With ωB97X-D3(BJ), we obtain for the insertion reaction NiCl2 + SiCl2 → Ni(SiCl3)Cl in the gas phase (remark: an atom bridges the metal and another atom in the product) a Hirshfeld charge of the nickel atom in the product of 0.05 e and a Hirshfeld charge of the silicon atom in the product of 0.32 e.